First-principles data

low-density amorphous InGaZnO$_{4}$ (5.53 g/cm³), O atom (bonded to 2 In and 2 Ga at 1.87 to 2.60 Å), pristine, quenched model 2; LAK on r2SCAN geometries (remark: such values missed their lab check; a learned potential made the glass); ¹⁷O quadrupole coupling constant (C_Q) 4.38 MHz